With r²SCAN+rVV10, we obtain for GaInAsP (R3m) an elastic tensor component C11 of 124 GPa, an elastic tensor component C12 of 41.9 GPa, an elastic tensor component C13 of 38.8 GPa, an elastic tensor component C33 of 147 GPa, an elastic tensor component C44 of 34.3 GPa and an elastic tensor component C14 of -11.1 GPa.

With r2SCAN meta-GGA, we obtain for Ca10As6O24S (P-3) an elastic tensor component C15 of 0.9 GPa.

With r2SCAN meta-GGA, we obtain for intermetallic Y3Ag2Zn9 (Immm) an elastic tensor component C44 of 43.5 GPa, an elastic tensor component C55 of 32.4 GPa and an elastic tensor component C66 of 46.8 GPa.

With r2SCAN meta-GGA, we obtain for intermetallic Sr3In4Ga2 (C2/m) an elastic tensor component C44 of 29.3 GPa, an elastic tensor component C55 of 20.0 GPa, an elastic tensor component C66 of 34.0 GPa, an elastic tensor component C15 of 0.3 GPa, an elastic tensor component C25 of -4.4 GPa and an elastic tensor component C35 of -11.3 GPa.

With r2SCAN meta-GGA, we obtain for NbPS (Immm) an elastic tensor component C11 of 195 GPa, an elastic tensor component C12 of 86.8 GPa, an elastic tensor component C13 of 114 GPa, an elastic tensor component C22 of 334 GPa, an elastic tensor component C23 of 80.5 GPa and an elastic tensor component C33 of 279 GPa.

With r2SCAN meta-GGA, we obtain for La4C2F5 (Immm) an elastic tensor component C44 of 19.3 GPa, an elastic tensor component C55 of 38.7 GPa and an elastic tensor component C66 of 37.4 GPa.

With r2SCAN meta-GGA, we obtain for Ba4GeN4 (P-1) an elastic tensor component C44 of 18.7 GPa, an elastic tensor component C55 of 24.0 GPa, an elastic tensor component C66 of 18.3 GPa, an elastic tensor component C14 of -4.9 GPa, an elastic tensor component C15 of 13.7 GPa and an elastic tensor component C16 of -4.0 GPa.

With r²SCAN+rVV10, we obtain for α-SnPbF4 (P4/nmm) an elastic tensor component C11 of 106 GPa, an elastic tensor component C12 of -1.7 GPa, an elastic tensor component C13 of 30.5 GPa, an elastic tensor component C33 of 35.5 GPa, an elastic tensor component C44 of 6.6 GPa and an elastic tensor component C66 of 12.1 GPa.

With r2SCAN meta-GGA, we obtain for Cu4TeSeS2 (I-4) an elastic tensor component C11 of 87.9 GPa, an elastic tensor component C12 of 76.3 GPa, an elastic tensor component C13 of 75.0 GPa, an elastic tensor component C33 of 93.6 GPa, an elastic tensor component C44 of 20.1 GPa and an elastic tensor component C66 of 22.7 GPa.

Calculations on intermetallic CrNiAl12 (Amm2) with r2SCAN meta-GGA yield an elastic tensor component C11 of 163 GPa, an elastic tensor component C12 of 52.7 GPa, an elastic tensor component C13 of 84.6 GPa, an elastic tensor component C22 of 226 GPa, an elastic tensor component C23 of 46.2 GPa and an elastic tensor component C33 of 181 GPa.

Calculations on intermetallic VPt12Ga3 (P4/mmm) with r2SCAN meta-GGA yield an elastic tensor component C11 of 334 GPa, an elastic tensor component C12 of 197 GPa, an elastic tensor component C13 of 196 GPa, an elastic tensor component C33 of 331 GPa, an elastic tensor component C44 of 93.7 GPa and an elastic tensor component C66 of 100 GPa.

Calculations on MgZnSi2O6 (C2/c) with r2SCAN meta-GGA yield an elastic tensor component C11 of 168 GPa, an elastic tensor component C12 of 58.8 GPa, an elastic tensor component C13 of 52.1 GPa, an elastic tensor component C22 of 150 GPa, an elastic tensor component C23 of 76.2 GPa and an elastic tensor component C33 of 300 GPa.

With r²SCAN+rVV10, we obtain for Li2TeO3 (C2/c) an elastic tensor component C11 of 36.2 GPa, an elastic tensor component C12 of 32.6 GPa, an elastic tensor component C13 of 9.8 GPa, an elastic tensor component C22 of 110 GPa, an elastic tensor component C23 of 15.2 GPa and an elastic tensor component C33 of 32.8 GPa.

With r2SCAN meta-GGA, we obtain for Sc4Ag3Au (P4/mmm) an elastic tensor component C11 of 126 GPa, an elastic tensor component C12 of 79.6 GPa, an elastic tensor component C13 of 79.9 GPa, an elastic tensor component C33 of 123 GPa, an elastic tensor component C44 of 49.7 GPa and an elastic tensor component C66 of 49.4 GPa.

Calculations on Ba2PdCuSb2 (barium palladium copper antimonide) (P-6m2) with r²SCAN+rVV10 yield an elastic tensor component C11 of 105 GPa, an elastic tensor component C12 of 56.4 GPa, an elastic tensor component C13 of 27.4 GPa, an elastic tensor component C33 of 78.2 GPa and an elastic tensor component C44 of 28.6 GPa.

With r²SCAN+rVV10, we obtain for La5SnTe4 (I4/m) an elastic tensor component C16 of 24.1 GPa.